Computed values

MACE-MPA-0 (machine-learned potential) run on Hf4S4TeSe3 (space group Cm) (remark: doubtful: it includes the strain energy of another functional's geometry) finished: energy relative to the composition-weighted average of HfSSe and HfSTe in their P21/m forms = 1.135 meV atom⁻¹